ThPbF8 (space group P-1, triclinic) | r²SCAN | formation energy -3.2 eV/atom
ScTbP2 (space group R-3m, rhombohedral) | r²SCAN | formation energy -1.8 eV/atom
BiPt4Hf5 (space group Pmmn, orthorhombic) | r2SCAN+rVV10 | formation energy -1.0 eV/atom
Na2PbCl6 (space group P21/c) | r2SCAN+rVV10 | formation energy -1.5 eV/atom
Cu3TlO2 (space group R-3m, rhombohedral) | r2SCAN+rVV10 | formation energy -0.5 eV/atom
orthorhombic InLaO3 | r²SCAN | formation energy -2.8 eV/atom
Rh2O3(II) | r²SCAN | formation energy -0.9 eV/atom [experiment: Rh2O3 (phase not stated): formation enthalpy = -383 kJ/mol (298 K)]
SnHo3C (space group Pm-3m, cubic) | GGA-PBEsol | formation energy -0.7 eV/atom